Simulation summary

When C28H12F4I2N2 (P-1, #2) is calculated with HSE06, the theoretical band-gap energy is 2.5 eV.
We ran r2SCAN+U on LiTlPuCl5 (C2/c) and found that its NN Li–Cl separation is 2.37 Å, its NN Pu–Cl separation is 2.72 Å and its NN Tl–Cl separation is 3.19 Å.
We ran r2SCAN+rVV10 on C8H22I6N2Sn2 (C2/c, #15) and found that its electron effective mass along c is 0.49 m_e.
When BiCl3 (bismuth trichloride) (P-31m, #162) is calculated with r2SCAN+rVV10, the NN Bi–Cl separation is 2.73 Å.
We ran r2SCAN on Ni3RhPt2 (P4/mmm) and found that its Bader volume averaged over Ni sites is 10.1 Å³, its Bader volume averaged over Rh sites is 14.7 Å³ and its Bader volume averaged over Pt sites is 16.2 Å³.
We ran r2SCAN+rVV10 on C12H10CuN2O8 (P-1) and found that its E_form is -0.5 eV/atom.
When MnCoAlSi (Pmmm) is calculated with r2SCAN, the magnetic moment on the manganese atom is 1.37 μB, the magnetic moment on the cobalt atom is -0.69 μB and the magnetic moment on the silicon atom is -0.04 μB.
We ran HSE06 on LiErW2O8 (P2/c, #13) (remark: 4f levels left out) and found that its theoretical minimum direct band gap is 5.24 eV, its theoretical Eg (with SOC) is 5.06 eV and its theoretical direct gap Eg,dir with spin-orbit coupling included is 5.20 eV.
When C3H10I3NO3Pb (C2, #5) is calculated with r2SCAN+SOC, the energy separation of the spin-split valence bands is 53 meV, the conduction band spin-splitting energy is 10 meV and the conduction-band spin-splitting coefficient α is 0.29 eV Å.
We ran r2SCAN+rVV10 on Ba2HfSe3S (Immm, #71) and found that its me* (DOS) is 0.87 m_e, its NC (300 K) is 2e+19 cm^-3, its energy separation between the two lowest conduction bands is 0.77 eV, its mh* is 0.87 m_e, its hole DOS mass mdh is 2.3 m_e and its valence band effective density of states Nv at 300 K is 8.5e+19 cm^-3.
When Sr2Fe2F10·H2O (Cmce, #64) is calculated with r2SCAN+U, the magnetic transition temperature from mean-field theory (MFT) is 161 K, the paramagnetic Curie temperature θp is -83 K and the magnon energy bandwidth is 17 meV.
When Na2TlPaTe4 (P2/m, #10) is calculated with r2SCAN+rVV10, the number of electrons in occupied 6s states per Tl atom is 1.9, the Tl 6s-band center vs. VBM (occupied states) is -4.48 eV, the number of electrons in occupied 6p states per Tl atom is 1.2, the number of electrons in occupied 6d states per Pa atom is 2.8, the number of electrons in occupied 5f states per Pa atom is 1.7 and the Pa 5f-band center vs. VBM (occupied states) is -1.34 eV.
When Sr2ZnBi2 (Pbcm, #57) is calculated with r2SCAN+rVV10 shifted to the HSE06 gap, the refractive index along the a axis at 589 nm is 4.88, the n (E ∥ b, λ = 589 nm) is 4.86 and the refractive index nc at 589 nm is 5.11.
When RbCeTeSe (R3m) is calculated with HSE06, the theoretical band-gap energy is 2.4 eV.
When C22H20N6O10Zn (P-1) is calculated with r2SCAN+rVV10, the effective mass of holes at 2° to the a-axis is 0.90 m_e and the effective hole mass at 7 degrees from the direction perpendicular to the a–c plane is 18 m_e.
When HfCo (Immm, #71) is calculated with r2SCAN, the net magnetic moment μ is 0.0 Bohr magnetons per atom.